Computed values

Li6MgCl8 (Fm-3m)
functional: LDA
V/N: 16.6 Å³/atom

HfMn₃Fe₃SiGe₅ (P2, No. 3), under biaxial strain of +1.6% in the (100) plane
functional: PBEsol
V/N: 13.4 Å³/atom

Mo₂CoNiSi₈ (P2/m, No. 10), at a pressure of 8 GPa
functional: PBE
V/N: 13.8 Å³/atom

InGaAl₂O₆ (R3, No. 146), under biaxial strain of -3.6% in the (0001) plane
functional: PBE+D3(BJ)
V/N: 9.4 Å³/atom